Simulation summary

r2SCAN+rVV10 gives Sc₅Tl₂Bi₂ intermetallic in Cmce a ΔH_f of -0.63 eV atom⁻¹. r2SCAN+rVV10 gives potassium niobium tungsten oxide (KNbWO₆) in Ima2 a ΔH_f of -2.62 eV atom⁻¹. r2SCAN+rVV10 predicts that lanthanum indium antimonide (La₄InSb₂) in I-42d has a ΔH_f of -1.07 eV atom⁻¹. r2SCAN gives MnH₆C₂P₂O₆ in P-1 a ΔH_f of -1.30 eV atom⁻¹. HSE06 predicts that zircon-type lutetium arsenate has a ΔH_f of -2.46 eV atom⁻¹. r2SCAN gives C14 WBe₂ in P6₃/mmc a ΔH_f of -0.32 eV atom⁻¹. r2SCAN+rVV10 predicts that Ac₄AsTe₃ in Cmmm has a ΔH_f of -1.81 eV atom⁻¹. r2SCAN gives GdGa3(BO3)4 in R32 a ΔH_f of -2.58 eV atom⁻¹. r2SCAN+rVV10 predicts that Sc₂SeS₂ in Immm has a ΔH_f of -2.12 eV atom⁻¹. r2SCAN+U predicts that gallium aluminum oxide (GaAl₃O₆) in R3 has a ΔH_f of -3.08 eV atom⁻¹. r2SCAN gives titanium tin silicide (Ti₂SnSi₃) in C222₁ a ΔH_f of -0.33 eV atom⁻¹. r2SCAN predicts that Ca2PbGe2 in P4/mbm has a ΔH_f of -0.60 eV atom⁻¹. HSE06 gives Tl₂Te₃O₇ in P-1 a ΔH_f of -0.91 eV atom⁻¹. r2SCAN gives thallium hafnium sulfide (TlHf₃S₆) in P-3m1 a ΔH_f of -1.64 eV atom⁻¹. HSE06 predicts that cesium cadmium arsenide (CsCd₄As₃) in P4/mmm has a ΔH_f of -0.32 eV atom⁻¹. r2SCAN+rVV10 gives La₂In₃Bi₃ intermetallic in Pmmm a ΔH_f of -0.64 eV atom⁻¹.